Formula	Space group	System	Theory	Phonon-limited resistivity at 300 K [μΩ cm]
Pt₅Pd	P4/mmm, #123	-	DFT (PBEsol)	9.3
LuRuIn₅	P4/mmm, #123	fixed LaRuIn₅ cell	DFT (r2SCAN)	27.5